* amorphous Al2O3 with 7.2 OH per nm², reaction C4H12NOSi* + H* → C4H13NOSi at a full inhibitor layer of bis(dimethylamino)dimethylsilane (bound by SiMe2(NMe2)2 + H* → SiC4H12N* + C2H7N; 1.8 per nm²), 1.11 nm² cell: transition-state theory on optB88-vdW//r²SCAN+rVV10 (remark: r2SCAN+rVV10 missed its lab check on layers' densities and losses; one patch of a glass that a learned potential made; the slab has a lower form) Arrhenius Ea,fwd at 250 °C 0.28 eV, log10 of the first-order rate constant of the forward reaction in s⁻¹ at 250 °C 10.2, log10 kr (reverse reaction, kr in s⁻¹) at 250 °C 12.4, Arrhenius activation energy of the gaseous product's desorption step, 250 °C 1.42 eV, base-10 logarithm of the product desorption rate constant in s⁻¹ at 250 °C 5.2
* amorphous HfO₂ with 6.7 OH per 100 Å² of surface, reaction C4H9S* + H* → BuSH at a full inhibitor layer of butanethiol (bound by BuSH + OH* → C4H9S* + H2O; 3.3 per nm²), 1.19 nm² cell: transition-state theory on ωB97M-V//r²SCAN+rVV10 (remark: r2SCAN+rVV10 missed its lab check on layers' densities and losses; one patch of a glass that a learned potential made) Arrhenius Ea,fwd at 250 °C 1.01 eV, log10 of the first-order rate constant of the forward reaction in s⁻¹ at 250 °C 2.9, log10 kr (reverse reaction, kr in s⁻¹) at 250 °C 12.1, Arrhenius activation energy of the gaseous product's desorption step, 250 °C 1.36 eV, base-10 logarithm of the product desorption rate constant in s⁻¹ at 250 °C 4.6